Computed values

r2SCAN meta-GGA gives Zn3Zr4Y2N3 (C2/c) a formation energy of -1.13 eV atom⁻¹.
r2SCAN meta-GGA gives W5Ti (Cmmm) a formation energy of -0.08 eV atom⁻¹.
r2SCAN meta-GGA predicts that ScZr2In (P4/mmm) has a formation energy of -0.29 eV atom⁻¹.
r2SCAN+rVV10 gives GdK3As2S8 (C2/c) a formation energy of -1.08 eV atom⁻¹.
r2SCAN meta-GGA gives V2NpPoO8 (Imm2) a formation energy of -2.45 eV atom⁻¹.
r2SCAN+rVV10 predicts that AgSe2 (C2/m) has a formation energy of -0.05 eV atom⁻¹.
r2SCAN meta-GGA predicts that Ru2Ba3LiO9 (Cmcm) has a formation energy of -2.15 eV atom⁻¹.
r2SCAN+rVV10 predicts that HgCuNa2Br6 (P1) has a formation energy of -0.96 eV atom⁻¹.
r2SCAN+rVV10 gives C11H12F2N4O3 (P2_1) a formation energy of -0.35 eV atom⁻¹.
r2SCAN meta-GGA gives GaMgCsF6 (Imma) a formation energy of -3.33 eV atom⁻¹.
r2SCAN+rVV10 gives HfNi2Se3 (P2_1/m) a formation energy of -0.78 eV atom⁻¹.
r2SCAN meta-GGA gives Ho2Ti3Si4 (P41212) a formation energy of -0.87 eV atom⁻¹.
r2SCAN+rVV10 gives C17H16Cl2FePdS2 (P-1) a formation energy of -0.05 eV atom⁻¹.
r2SCAN meta-GGA gives Ni9Ti2Hf (P4/mmm) a formation energy of -0.45 eV atom⁻¹.
r2SCAN meta-GGA predicts that Al3Pd2Nb (P4/mmm) has a formation energy of -0.72 eV atom⁻¹.
r2SCAN meta-GGA gives CuPd3Y2Si4 (P-4m2) a formation energy of -0.83 eV atom⁻¹.